First-principles data

GGA-PBEsol run on TiSbSe4, neutral vacancy on the antimony sublattice in a sheet, 36-atom supercell finished: thickness d from the bottommost to the topmost atom = 3.463 angstrom, average displacement of first-nearest-neighbor atoms away from the defect site = -0.008 angstrom, largest displacement of a host atom = 0.573 angstrom
r²SCAN run on Ni5GaSe2, neutral selenium-on-gallium antisite defect in a sheet, 32-atom supercell finished: thickness d from the bottommost to the topmost atom = 6.496 angstrom, average displacement of first-nearest-neighbor atoms away from the defect site = 0.020 angstrom, largest displacement of a host atom = 0.052 angstrom
r²SCAN run on WSe2 (tungsten(IV) selenide), substitutional scandium impurity at the tungsten site in a sheet, 25% Sc-doped finished: thickness d from the bottommost to the topmost atom = 3.346 angstrom, average nearest-neighbor distance at the 6-coordinate dopant site = 2.635 angstrom, per-atom area change ΔA/A0 = 6.848 %
r²SCAN run on C3NH5Br, substitutional iodine impurity at the bromine site in a sheet, 25% I-doped finished: thickness d from the bottommost to the topmost atom = 4.133 angstrom, average nearest-neighbor distance at the 3-coordinate dopant site = 2.441 angstrom, per-atom area change ΔA/A0 = 1.860 %
r²SCAN run on ZrReS4, neutral vacancy on the sulfur sublattice (site 2 of 3) in a sheet, 36-atom supercell finished: thickness d from the bottommost to the topmost atom = 3.289 angstrom, average displacement of first-nearest-neighbor atoms away from the defect site = -0.082 angstrom, largest displacement of a host atom = 0.424 angstrom
r²SCAN run on In2GaTeSe2, neutral Ga vacancy (next to 1 In, 2 Se and 1 Te) in a sheet, 36-atom cell finished: thickness d from the bottommost to the topmost atom = 5.600 angstrom, average displacement of first-nearest-neighbor atoms away from the defect site = -0.184 angstrom, largest displacement of a host atom = 1.279 angstrom
r²SCAN run on RuS, neutral S vacancy in a sheet, 36-atom cell finished: thickness d from the bottommost to the topmost atom = 2.481 angstrom, average displacement of first-nearest-neighbor atoms away from the defect site = -0.016 angstrom, largest displacement of a host atom = 0.055 angstrom
r²SCAN run on PdZrWSe6, neutral vacancy on the selenium sublattice (site 2 of 6) in a sheet, 27-atom supercell finished: thickness d from the bottommost to the topmost atom = 4.151 angstrom, average displacement of first-nearest-neighbor atoms away from the defect site = 0.234 angstrom, largest displacement of a host atom = 1.081 angstrom
r²SCAN run on InSiS3, neutral In vacancy in a sheet, 30-atom cell finished: thickness d from the bottommost to the topmost atom = 8.374 angstrom, average displacement of first-nearest-neighbor atoms away from the defect site = -0.138 angstrom, largest displacement of a host atom = 0.540 angstrom
HSE06+D3 run on YHSe2 (P21/m), sheet, 2 layers finished: thickness d from the bottommost to the topmost atom = 15.22 angstrom, average spacing between neighboring layers = 8.563 angstrom
r²SCAN run on TiMoSe4, substitutional arsenic impurity at the selenium site (next to 1 Mo and 2 Ti) in a sheet, 6.25% As-doped finished: thickness d from the bottommost to the topmost atom = 3.463 angstrom, average nearest-neighbor distance at the 3-coordinate dopant site = 2.633 angstrom, per-atom area change ΔA/A0 = -0.908 %
r²SCAN run on ScBiSb2Se6, neutral vacancy on the selenium sublattice (site 6 of 6) in a sheet, 20-atom supercell finished: thickness d from the bottommost to the topmost atom = 6.691 angstrom, average displacement of first-nearest-neighbor atoms away from the defect site = -0.106 angstrom, largest displacement of a host atom = 0.394 angstrom
GGA-PBEsol run on Hf3SSe2Te3, neutral vacancy on the sulfur sublattice in a sheet, 36-atom supercell finished: thickness d from the bottommost to the topmost atom = 3.589 angstrom, average displacement of first-nearest-neighbor atoms away from the defect site = 0.452 angstrom, largest displacement of a host atom = 0.452 angstrom
r²SCAN run on Nb3Se2, neutral vacancy on the selenium sublattice in a sheet, 45-atom supercell finished: thickness d from the bottommost to the topmost atom = 5.649 angstrom, average displacement of first-nearest-neighbor atoms away from the defect site = 0.024 angstrom, largest displacement of a host atom = 0.098 angstrom
r²SCAN run on ScSbSe2Te, neutral vacancy on the selenium sublattice (next to 2 Sb and 1 Sc) in a sheet, 30-atom supercell finished: thickness d from the bottommost to the topmost atom = 6.954 angstrom, average displacement of first-nearest-neighbor atoms away from the defect site = -0.019 angstrom, largest displacement of a host atom = 0.289 angstrom
r²SCAN run on W2Mo3S2Se8, Ta substituting for W (next to 6 Se) in a sheet, 25% Ta finished: thickness d from the bottommost to the topmost atom = 3.527 angstrom, average nearest-neighbor distance at the 6-coordinate dopant site = 2.568 angstrom, per-atom area change ΔA/A0 = 1.026 %
HSE run on MgSn4ZnO6, neutral vacancy on the tin sublattice (site 1 of 4) in a sheet, 36-atom supercell finished: thickness d from the bottommost to the topmost atom = 2.711 angstrom, average displacement of first-nearest-neighbor atoms away from the defect site = 0.404 angstrom, largest displacement of a host atom = 0.529 angstrom
r²SCAN run on CuI, neutral I vacancy in a sheet, 36-atom cell finished: thickness d from the bottommost to the topmost atom = 5.798 angstrom, average displacement of first-nearest-neighbor atoms away from the defect site = 1.857 angstrom, largest displacement of a host atom = 2.285 angstrom
r²SCAN run on SnPt2O6, neutral vacancy on the oxygen sublattice (next to 3 Pt) in a sheet, 27-atom supercell finished: thickness d from the bottommost to the topmost atom = 2.034 angstrom, average displacement of first-nearest-neighbor atoms away from the defect site = -0.058 angstrom, largest displacement of a host atom = 0.086 angstrom
GGA-PBEsol run on RbCuF3 (rubidium copper trifluoride), thin (100)-oriented layer, thickness ~12 Å, H replacing the outermost F atoms finished: thickness d from the bottommost to the topmost atom = 11.35 angstrom, substituent–host nearest-neighbor distance in the film = 1.485 angstrom
HSE run on Bi2Sb2Se3Te3, neutral antimony-on-tellurium antisite defect (3-fold site) in a sheet, 20-atom supercell finished: thickness d from the bottommost to the topmost atom = 7.804 angstrom, average displacement of first-nearest-neighbor atoms away from the defect site = -0.101 angstrom, largest displacement of a host atom = 0.394 angstrom
r²SCAN run on VMoNbS6, neutral S vacancy (next to 1 Mo and 2 Nb) in a sheet, 27-atom cell finished: thickness d from the bottommost to the topmost atom = 3.227 angstrom, average displacement of first-nearest-neighbor atoms away from the defect site = -0.030 angstrom, largest displacement of a host atom = 0.096 angstrom
GGA-PBEsol run on CsHSe, thin (100)-oriented layer, ca. 10 Å thick, in the ordered crystal's own setting, outermost Cs sites occupied by Rb finished: thickness d from the bottommost to the topmost atom = 6.667 angstrom, substituent–host nearest-neighbor distance in the film = 3.203 angstrom
r²SCAN run on Ga2TeS, neutral gallium-on-sulfur antisite defect in a sheet, 48-atom supercell finished: thickness d from the bottommost to the topmost atom = 4.844 angstrom, average displacement of first-nearest-neighbor atoms away from the defect site = 0.036 angstrom, largest displacement of a host atom = 0.240 angstrom
HSE06+D3 run on rhombohedral HfSeH2 (R-3m, No. 166), 2D form, number of layers: 2 finished: thickness d from the bottommost to the topmost atom = 16.25 angstrom, average spacing between neighboring layers = 9.759 angstrom
GGA-PBEsol run on ZrF4, neutral Zr vacancy in a sheet, 40-atom cell finished: thickness d from the bottommost to the topmost atom = 2.787 angstrom, average displacement of first-nearest-neighbor atoms away from the defect site = 0.042 angstrom, largest displacement of a host atom = 0.601 angstrom
r²SCAN run on AlGeTe3, neutral vacancy on the tellurium sublattice in a sheet, 40-atom supercell finished: thickness d from the bottommost to the topmost atom = 3.755 angstrom, average displacement of first-nearest-neighbor atoms away from the defect site = 0.105 angstrom, largest displacement of a host atom = 0.676 angstrom
r²SCAN run on Y2OBr2, neutral vacancy on the yttrium sublattice (13-fold site) in a sheet, 20-atom supercell finished: thickness d from the bottommost to the topmost atom = 6.779 angstrom, largest displacement of a host atom = 2.644 angstrom
r²SCAN run on TaSe2 (tantalum(IV) selenide), substitutional niobium impurity at the tantalum site in a sheet, substituted fraction x = 1/12 (remark: doubtful: the cells may differ in a second way, such as a distortion that only some of them made, so their differences needn't come from the stated change) finished: thickness d from the bottommost to the topmost atom = 3.438 angstrom, average nearest-neighbor distance at the 6-coordinate dopant site = 2.623 angstrom
r²SCAN run on Mo2SSe2Te, neutral vacancy on the molybdenum sublattice (next to 2 S, 2 Se and 2 Te) in a sheet, 36-atom supercell finished: thickness d from the bottommost to the topmost atom = 3.648 angstrom, average displacement of first-nearest-neighbor atoms away from the defect site = -0.001 angstrom, largest displacement of a host atom = 0.146 angstrom
r²SCAN run on TiSnSSe3, neutral vacancy on the selenium sublattice (site 5 of 6) in a sheet, 36-atom supercell finished: thickness d from the bottommost to the topmost atom = 3.305 angstrom, average displacement of first-nearest-neighbor atoms away from the defect site = 0.315 angstrom, largest displacement of a host atom = 0.431 angstrom
HSE run on YInI6, neutral yttrium-on-indium antisite defect in a sheet, 32-atom supercell finished: thickness d from the bottommost to the topmost atom = 3.589 angstrom, average displacement of first-nearest-neighbor atoms away from the defect site = 0.090 angstrom, largest displacement of a host atom = 0.119 angstrom